{"compound": "GaZn16Mg2", "space_group": "R3m, rhombohedral", "method": "r2SCAN", "3d orbital population per Zn atom (occupied states)": 10, "normalized first moment of the occupied Zn 3d projected density of states about EF [eV]": -8.01, "4s orbital population per Ga atom (occupied states)": 1.7, "normalized first moment of the occupied Ga 4s projected density of states about EF [eV]": -6.47, "4p orbital population per Ga atom (occupied states)": 3.5, "normalized first moment of the occupied Ga 4p projected density of states about EF [eV]": -3.69}
{"compound": "GaIrRuSc", "space_group": "Pmmm, orthorhombic", "method": "r2SCAN", "4s orbital population per Ga atom (occupied states)": 1.1, "normalized first moment of the occupied Ga 4s projected density of states about EF [eV]": -7.35, "4p orbital population per Ga atom (occupied states)": 2.3, "normalized first moment of the occupied Ga 4p projected density of states about EF [eV]": -3.48}
{"compound": "PuInKCl5", "space_group": "P-1, triclinic", "method": "r2SCAN+U", "5f orbital population per Pu atom (occupied states)": 5.2, "Pu 5f-band center vs. VBM (occupied states) [eV]": -0.61, "3p orbital population per Cl atom (occupied states)": 5.5, "Cl 3p-band center vs. VBM (occupied states) [eV]": -2.77}
{"compound": "InAgBaGe2", "space_group": "I-4m2, tetragonal", "method": "r2SCAN", "5p orbital population per In atom (occupied states)": 2.1, "normalized first moment of the occupied In 5p projected density of states about EF [eV]": -4.32, "4s orbital population per Ge atom (occupied states)": 1.5, "normalized first moment of the occupied Ge 4s projected density of states about EF [eV]": -8.81, "4p orbital population per Ge atom (occupied states)": 3.3, "normalized first moment of the occupied Ge 4p projected density of states about EF [eV]": -3.03}
{"compound": "Ga3InN4", "space_group": "Cm, monoclinic", "method": "r2SCAN", "5s orbital population per In atom (occupied states)": 0.7, "In 5s-band center vs. VBM (occupied states) [eV]": -6.04, "5p orbital population per In atom (occupied states)": 1.0, "In 5p-band center vs. VBM (occupied states) [eV]": -3.14, "4s orbital population per Ga atom (occupied states)": 0.8, "Ga 4s-band center vs. VBM (occupied states) [eV]": -7.23}
{"compound": "Sc2CoRu5B2", "space_group": "P4/mbm", "method": "r2SCAN", "2p orbital population per B atom (occupied states)": 2.4, "normalized first moment of the occupied B 2p projected density of states about EF [eV]": -3.97}
{"compound": "PaTiCl6", "space_group": "C2/m", "method": "r2SCAN+U+rVV10", "6d orbital population per Pa atom (occupied states)": 2.1, "5f orbital population per Pa atom (occupied states)": 1.8, "Pa 5f-band center vs. VBM (occupied states) [eV]": -1.51, "3d orbital population per Ti atom (occupied states)": 2.6, "Ti 3d-band center vs. VBM (occupied states) [eV]": -1.80, "3p orbital population per Cl atom (occupied states)": 5.3}
{"compound": "SrYZn4", "space_group": "P6/mmm", "method": "r2SCAN", "4d orbital population per Y atom (occupied states)": 3.0, "normalized first moment of the occupied Y 4d projected density of states about EF [eV]": -1.83, "3d orbital population per Zn atom (occupied states)": 10, "normalized first moment of the occupied Zn 3d projected density of states about EF [eV]": -7.14}
{"compound": "Fe2TeO6", "space_group": "P42/mnm, tetragonal", "method": "r2SCAN+U", "3d orbital population per Fe atom (occupied states)": 5.6, "Fe 3d-band center vs. VBM (occupied states) [eV]": -5.74, "5s orbital population per Te atom (occupied states)": 0.7, "Te 5s-band center vs. VBM (occupied states) [eV]": -10.02, "5p orbital population per Te atom (occupied states)": 1.2, "Te 5p-band center vs. VBM (occupied states) [eV]": -5.80}
{"compound": "C19H10ClNO4", "space_group": "Cc", "method": "r2SCAN+rVV10", "2p orbital population per N atom (occupied states)": 3.6, "N 2p-band center vs. VBM (occupied states) [eV]": -6.29, "3p orbital population per Cl atom (occupied states)": 5.0, "Cl 3p-band center vs. VBM (occupied states) [eV]": -3.78}
{"compound": "Pt9YCa2", "space_group": "R-3m, rhombohedral", "method": "r2SCAN", "4d orbital population per Y atom (occupied states)": 1.8, "normalized first moment of the occupied Y 4d projected density of states about EF [eV]": -3.29, "5d orbital population per Pt atom (occupied states)": 9.1, "normalized first moment of the occupied Pt 5d projected density of states about EF [eV]": -3.42}
{"compound": "Au3CuY2Ge4", "space_group": "P-4m2, tetragonal", "method": "r2SCAN", "4d orbital population per Y atom (occupied states)": 2.1, "normalized first moment of the occupied Y 4d projected density of states about EF [eV]": -2.82, "3d orbital population per Cu atom (occupied states)": 9.7, "normalized first moment of the occupied Cu 3d projected density of states about EF [eV]": -3.23, "5d orbital population per Au atom (occupied states)": 9.5, "normalized first moment of the occupied Au 5d projected density of states about EF [eV]": -5.70}